DFT results

## K4I2O9 (P63/mmc)
r²SCAN results
calculated density: 3.58 g cm⁻³
experimental value: K4I2O9 (phase not stated): density = 3.7 g/cm³ (298 K)

## NaAg2SnF8 (P2/m)
HSE06 results
maximum absolute local magnetic moment on Ag (atomic-sphere integration): 0.31 μ_B
maximum absolute local magnetic moment on F (atomic-sphere integration): 0.15 μ_B

## BaSrTi2O6 (P4/mmm)
r2SCAN shifted to the HSE06 gap results
long-wavelength refractive index: 2.27
electronic contribution to the dielectric constant: 5.13
index of refraction n for 589 nm light: 2.36
birefringence in the long-wavelength limit: 0.002
birefringence value (Δn) at λ = 589 nm: 0.003
ν_d: 17
experimental value: Ba0.5Sr0.5TiO3 (alloy, Pm-3m): electronic permittivity = 5.37 (298 K, square of refractive index, film deposited at 0% OMR, refractive index squared); Ba0.5Sr0.5TiO3 (alloy, perovskite, Pm-3m): refractive index = 2.19 (film, at 850 nm, average over 800-900 nm, Swanepoel envelope)

## V2PtN (R-3m)
r²SCAN results
highest spin moment in any atom-centred sphere: 0.56 μ_B

## Ac3ONSe2 (C2/m)
r2SCAN+rVV10 results
average atomic basin volume of actinium from Bader analysis: 25.0 Å^3
average atomic basin volume of oxygen from Bader analysis: 16.3 Å^3
average atomic basin volume of nitrogen from Bader analysis: 18.3 Å^3
average atomic basin volume of selenium from Bader analysis: 36.9 Å^3

## MgPa2O6 (Pnnm)
r²SCAN results
shortest Mg–O distance: 2.06 angstrom
shortest Pa–O distance: 2.16 angstrom

## LaPdPt (Cmcm)
r²SCAN results
ε_2 at 0.5 eV excluding the intraband (Drude) term: 36
ε_2 at 0.75 eV excluding the intraband (Drude) term: 32
ε_2 at 1 eV excluding the intraband (Drude) term: 24
ε_2 at 1.25 eV excluding the intraband (Drude) term: 23
ε_2 at 1.5 eV excluding the intraband (Drude) term: 24
ε_2 at 2 eV excluding the intraband (Drude) term: 17

## HfRh6Ge4 (P-6m2)
r²SCAN results
elastic constant C11: 298 GPa
elastic constant C12: 145 GPa
elastic constant C13: 181 GPa
elastic constant C33: 277 GPa
elastic constant C44: 87.2 GPa

## MoP2 (Cmc21)
r²SCAN results
average interband ε₂ between 800 and 2500 nm: 8.8

## Ca3LaNi8 (R3m)
r²SCAN results
G: 37.5 GPa
modulus of elasticity: 100 GPa
Poisson's ratio σ: 0.33
calculated density: 6.59 g cm⁻³
inverse volume compressibility: 101 GPa
elastic anisotropy (universal index): 0.28

## Heusler Ni2VGa
r²SCAN results
reflectance trough wavelength: 710 nm
reflectance at the dip: 43 %

## Hf3SnCN (P-3m1), 119Sn Mössbauer spectrum
r²SCAN results
Sn IS vs. CaSnO3 or SnO2: 1.95 mm/s
tin quadrupole splitting Δ: 2.20 mm/s
principal component of the electric field gradient at the tin site: -26.6 ×10²¹ V/m²
EFG asymmetry parameter η at the Sn site: 0.00